Calculated properties

r2SCAN+rVV10 gives the reaction O-H* + TaCl5 → O-TaCl4* + HCl (first ligand exchange) on amorphous HfO2 with 6.7 OH per nm² (1.19 nm² cell) (remark: one patch of a glass that a learned potential made; other bonds change too) a zero-point correction to the adsorption energy before reaction of 0.07 eV.